Calculated properties

oxygen-vacancy complex with 2 fluorine atoms near the interface of SiO$_2$-capped 4H-SiC(11$\bar{2}$0), distance from interface 1 into the amorphous SiO$_2$: 0.6 Å
functional: HISS
remark: one site in one model; not checked against measurements
reaction energy ΔE for passivation with F$_2$ molecules as the atom reservoir (ΔE < 0 if exothermic, E$_F$ at midgap in 4H-SiC): -7.94 eV
passivation reaction energy (negative if exothermic) from 2 HF, releasing H2 (Fermi level at mid-gap of 4H-SiC): -1.86 eV

gas-phase conversion of WH(O)F$_3$ to WH$_2$(O)F$_2$ via protonolysis by H$_2$ with release of HF
functional: PW6B95-D3(BJ)//ωB97X-D3(BJ) (ωB97X-V for some structures)
remark: the same calculation in ωB97M-V missed its lab check on activation energies
298 K activation enthalpy for the singlet channel measured from the separated-reactant asymptote: 152.1 kJ/mol